DFT results

Formula; System; Method; Remark; ¹⁷O C_Q [MHz]
InGaZnO4 in the amorphous state; "O atom (bonded to 2 In and 1 Zn; 3.20 Å from the defect) at an O vacancy (charge +2; the missing O was bonded to 2 In, 1 Ga and 1 Zn; nearest metals Zn at 2.5 Å, In at 2.5 Å, Ga at 2.7 Å, In at 2.8 Å and Zn at 3.1 Å)"; HSE06 on r²SCAN geometries; "such values missed their lab check; a learned potential made the glass"; 5.70